DFT results

Q: What does r2SCAN give for 3R-MoSSe?
A: The direction-averaged hole mass m_h (harmonic mean) is 0.734 mₑ.

Task: estimate the PBEsol result for N substituting for O in alpha-quartz GeO2 (space group P3121) (5.56% N).
Answer: net spin magnetic moment per cell 1 Bohr magnetons

Task: estimate the PBE result for cadmium incorporated on the indium sublattice (site 3 of 5) in orthorhombic La3In8Pb (space group Pmmm) (doped with 6.25% cadmium) (remark: doubtful).
Answer: density of states N(E) averaged over approximately E_F ± 0.4 eV 0.519 states/eV per atom

Q: What does r²SCAN+D3(BJ)-ATM give for a neutral arsenic monovacancy (next to 2 Ga and 2 In) in orthorhombic In3GaAs4 (space group Amm2) (32-site supercell) (remark: doubtful)?
A: The net spin magnetic moment per cell is 0.404 Bohr magnetons and the maximum spin magnetic moment on a single atom is 0.048 Bohr magnetons.

Q: What does EAM (force field) give for Pd2Ni3 (space group C2/m)?
A: The cell volume per atom is 12.7 A^3/atom.

Q: What does PBE give for monoclinic InGaScAlO6 (space group Cm) (remark: doubtful: the cell and its end members may not have kept one structure)?
A: The mixing enthalpy with respect to Cm InGaAl2O6 and Cm InGaSc2O6 is 6.400 meV/atom.

Task: estimate the PET-OMAD-S+D3(BJ) (machine-learned potential) result for a free-standing 2D crystal of orthorhombic WSSe (space group Imm2) (1L).
Answer: cleavage energy 0.92 J m-2

Q: What does PBEsol give for trigonal GeSi3C3Sn (space group P3m1)?
A: The density of states N(E) averaged over approximately E_F ± 0.4 eV is 0.185 states/eV per atom.

Q: What does HSE06 give for a (110) film of ZnGeAs2 (about 8 Å thick)?
A: The theoretical electronic band gap is 0.94 eV.

Q: What does PBE give for a neutral B vacancy (next to 5 B and 1 P) in B6P (space group R-3m) (28-atom cell) (remark: doubtful)?
A: The net spin magnetic moment per cell is 0.364 Bohr magnetons and the maximum spin magnetic moment on a single atom is 0.044 Bohr magnetons.

Q: What does PET-MAD-S 1.6 (machine-learned potential) give for monoclinic Nb2Mo3 (space group C2/m)?
A: The cell volume per atom is 16.6 A^3/atom.

Q: What does r2SCAN give for trigonal Ga3P2As (space group P3m1)?
A: The theoretical electronic band gap is 1.67 eV.